amorphous SiO2 with 4.1 OH per nm², band of the Si-O stretch of OH bonded to Hf and Si (one mode per cell) at the reacting site after the step (O)2HfCl2* + H2O → (O)2HfCl(OH)* + HCl (earlier: HfCl4 binds at O-H and loses Cl as HCl, then the grafted group loses Cl as HCl to another O-H), 1.5 nm² cell by r²SCAN+rVV10 (remark: not checked against measurements; one small patch, and a learned potential made the glass; the product may have lower forms) → infrared intensity (per cell, field normal to the surface) 33 km/mol
bare Ir(111) surface, band of the bend of CH bonded to two C and Co (mixed with the C-C stretch of CH bonded to two C and Co; the 3rd highest in wavenumber of 6 such; 2 modes per cell) at the reacting site after the step CoCp(CO)2 → Co(C5H5)(CO)* + CO*, 1.0 nm² cell by DFT (PBEsol) (remark: not checked against measurements; the product may have lower forms) → infrared intensity (per cell, field normal to the surface) 0.8 km/mol
bare Si(001) slab with the (2×1) reconstruction, band of the Si-Si stretch of SiH2 bonded to two Si (mixed with the motion of the slab's own bonds; Si-Si stretch of SiH2 bonded to Si; one mode per cell) at the reacting site after the step Si2H6(g) → Si2H5* + H* (at the two atoms of one dimer (bare Si and bare Si)), 2.4 nm² cell by r²SCAN+rVV10 (remark: not checked against measurements; the product may have lower forms) → infrared intensity (per cell, field normal to the surface) 0.0 km/mol
a-InGaZnO4 terminated by OH at an areal density of 6.9 nm⁻², band of the bend of OH bonded to Ga and In (the 3rd highest in wavenumber of 4 such; one mode per cell) at the reacting site before the step O-SiH2(NEt2)* + H2O → O-SiH2(OH)* + HNEt2 (earlier: SiH2(NEt2)2 binds at O-H and loses NEt2 as HNEt2), 1.2 nm² cell by r²SCAN+rVV10 (remark: not checked against measurements; one small patch, and a learned potential made the glass) → infrared intensity (per cell, field normal to the surface) 8.0 km/mol
bare Ru(0001), band of the antisymmetric deformation of CH3 bonded to In (4 modes per cell) at the reacting site after the step InMe3 → InMe2* + Me*, 1.0 nm² cell by DFT (PBEsol) (remark: not checked against measurements; the product may have lower forms) → infrared intensity (per cell, field normal to the surface) 0.2 km/mol
bare AlN(10-10), band of the Al-O stretch of O bonded to Al and Mo (mixed with the Mo-O stretch of O bonded to Al and Mo; one mode per cell) at the reacting site after the step MoO2Cl2 → MoO2Cl* + Cl*, 0.9 nm² cell by rev-vdW-DF2 (remark: not checked against measurements; the product may have lower forms) → infrared intensity (per cell, field normal to the surface) 12 km/mol
hydroxylated (-111)-oriented monoclinic HfO2 surface with 2.3 × 10¹⁴ terminal and 2.3 × 10¹⁴ bridging OH per cm², band of the bend of OH bonded to two Hf (the 6th highest in wavenumber of 7 such; 2 modes per cell) at the reacting site before the step O-H* + O-Hf(OH)3* → (O)2Hf(OH)2* + H2O (earlier: HfCl4 binds at O-H and loses Cl as HCl, then H2O replaces the grafted group's Cl with OH, releasing HCl (three times)), 1.3 nm² cell by DFT (PBEsol) (remark: not checked against measurements) → infrared intensity (per cell, field normal to the surface) 59 km/mol
bare (0001) surface of hexagonal La2O3, band of the rock of CH3 bonded to N (mixed with the skeletal bend at N bonded to two C and two La; the 4th highest in wavenumber of 4 such; one mode per cell) at the reacting site after the step SiMe3(NMe2) → SiMe3* + NMe2*, 1.2 nm² cell by DFT (PBEsol) (remark: not checked against measurements; the product may have lower forms) → infrared intensity (per cell, field normal to the surface) 1.8 km/mol